DFT results

Compound, Symmetry, Theory, Result
NbW3Se4Te4, Pm, PBE+D3(BJ), average distance d_avg from Se to the 3 nearest atoms 2.554 Å
Sn4S2TeSe5, Pm, PBE+D3(BJ), average distance d_avg from Se to the 3 nearest atoms 2.728 Å; average distance d_avg from Te to the 3 nearest atoms 2.915 Å
ZnIn2Te3Se, Cm, r²SCAN, average distance d_avg from Se to the 3 nearest atoms 2.584 Å; average distance d_avg from Te to the 3 nearest atoms 2.762 Å
AuGaGeTe2Se2, C2, GGA-PBE, average distance d_avg from Se to the 3 nearest atoms 2.538 Å; average distance d_avg from Te to the 3 nearest atoms 2.677 Å
Zr4Se3S5, P1, r²SCAN, average distance d_avg from Se to the 3 nearest atoms 2.713 Å
SnGeSe4, P2/m, PBE+D3(BJ), average distance d_avg from Se to the 3 nearest atoms 2.653 Å
Hf4S4Te3Se, Cm, PBE+D3(BJ), average distance d_avg from Se to the 3 nearest atoms 2.681 Å; average distance d_avg from Te to the 3 nearest atoms 2.884 Å
In8TeSeS6, Cm, GGA-PBE, average distance d_avg from Se to the 3 nearest atoms 2.681 Å; average distance d_avg from Te to the 3 nearest atoms 2.855 Å
FeTeSe, Pmn2_1, r²SCAN, average distance d_avg from Se to the 3 nearest atoms 2.441 Å
TaNbWSe6, Cm, PBE+D3(BJ), average distance d_avg from Se to the 3 nearest atoms 2.575 Å
Bi4Se3S2Te, Cm, PBE+D3(BJ), average distance d_avg from Se to the 3 nearest atoms 2.863 Å; average distance d_avg from S to the 3 nearest atoms 2.888 Å
PbSeO3, P2_1/m, GGA-PBEsol, average distance d_avg from Se to the 3 nearest atoms 1.725 Å
Hf2Sn2S3Se5, Pm, r2SCAN+D3(BJ), average distance d_avg from Se to the 3 nearest atoms 2.687 Å
Bi4SeS5, P2_1/m, GGA-PBEsol, average distance d_avg from Se to the 3 nearest atoms 2.844 Å; average distance d_avg from S to the 3 nearest atoms 2.794 Å
Sb4Se3STe2, Pm, PBE+D3(BJ), average distance d_avg from Se to the 3 nearest atoms 2.861 Å; average distance d_avg from S to the 3 nearest atoms 2.886 Å
Sb4SeS3I4, Pm, PBE+D3(BJ), average distance d_avg from Se to the 3 nearest atoms 2.736 Å; average distance d_avg from S to the 3 nearest atoms 2.627 Å
WTaSeTe3, Pm, GGA-PBEsol, average distance d_avg from Se to the 3 nearest atoms 2.634 Å
Hf3S3TeSe2, C2/m, PBE+D3(BJ), average distance d_avg from Se to the 3 nearest atoms 2.652 Å; average distance d_avg from Te to the 3 nearest atoms 2.849 Å
BiSbSeSTe, P2/m, PBE+D3(BJ), average distance d_avg from Se to the 3 nearest atoms 2.837 Å; average distance d_avg from S to the 3 nearest atoms 2.730 Å
Ge8S4Te3Se, Cm, rev-vdW-DF2, average distance d_avg from Se to the 3 nearest atoms 2.584 Å; average distance d_avg from Te to the 3 nearest atoms 2.760 Å
In4TeSe2S, Pm, PBE+D3(BJ), average distance d_avg from Se to the 3 nearest atoms 2.667 Å; average distance d_avg from Te to the 3 nearest atoms 2.815 Å